First-principles data

Crystal, Symmetry, System, Method, Result
realgar (tetraarsenic tetrasulfide), -, (101)-oriented surface, r2SCAN+rVV10, surface energy 0.2 J/m²
Cs4K2CuSi2O8, "P42/mnm, No. 136", -, r2SCAN meta-GGA, shear modulus 17 GPa; Young's modulus 44 GPa